With r²SCAN, we obtain for the Σ17 (223)[1-10] symmetric tilt grain boundary in bcc Nb a nearest-neighbor Nb-Nb distance (shortest) of 2.51 Å.